Calculated properties

compound, symmetry, case, theory, maximum local spin moment [Bohr magnetons]
GdGa3O6, R3, "+2.4% uniaxial strain along [0001], other dimensions held", RS-DDH, 6.842